{"formula": "a-HfO2 slab with 6.7 surface OH per nm²", "case": "reaction C6H5S* + H* → PhSH at a full inhibitor layer of benzenethiol (bound by PhSH + OH* → C6H5S* + H2O; 4.2 per nm²), 1.19 nm² of surface per supercell", "xc": "transition-state theory on r²SCAN+rVV10", "remark": "this method missed its lab check on layers' densities and losses; one patch of a glass that a learned potential made", "forward Arrhenius activation energy at 250 °C [eV]": 0.41, "forward log10 A (A in s⁻¹, 250 °C)": 13.0, "log10(kf/s⁻¹) at 250 °C": 9.0, "log10(k_rev/s⁻¹) at 250 °C": 10.5, "Arrhenius activation energy for product desorption into the gas phase at 250 °C [eV]": 1.12, "log₁₀ of the Arrhenius prefactor for desorption of the gaseous reaction product, in s⁻¹, at 250 °C": 18.1}
{"formula": "a-Al2O3 slab with 7.2 surface OH per nm²", "case": "reaction C6H6O3P* + H* → C6H6 + HO3P* at a full inhibitor layer of phenylphosphonic acid (bound by PhPO3H2 + OH* → PC6H6O3* + H2O; 3.6 per nm²), 1.11 nm² of surface per supercell", "xc": "transition-state theory on rev-vdW-DF2//r²SCAN+rVV10", "remark": "r2SCAN+rVV10 missed its lab check on layers' densities and losses; a higher saddle may lie on the way; one patch of a glass that a learned potential made; the slab has a lower form", "forward Arrhenius activation energy at 250 °C [eV]": 2.48, "log10(kf/s⁻¹) at 250 °C": -10.7, "log10(k_rev/s⁻¹) at 250 °C": -14.9}
{"formula": "a-SiO2 slab with 4.1 surface OH per nm²", "case": "reaction C2H5O* + H* → EtOH at a full inhibitor layer of ethanol (bound by EtOH + OH* → C2H5O* + H2O; 3.4 per nm²), 1.45 nm² of surface per supercell", "xc": "transition-state theory on rev-vdW-DF2//r²SCAN+rVV10", "remark": "r2SCAN+rVV10 missed its lab check on layers' densities and losses; a lower path may exist; one patch of a glass that a learned potential made; the products lie above the transition state; the slab has a lower form", "forward Arrhenius activation energy at 250 °C [eV]": 1.45, "log10(kf/s⁻¹) at 250 °C": -1.3}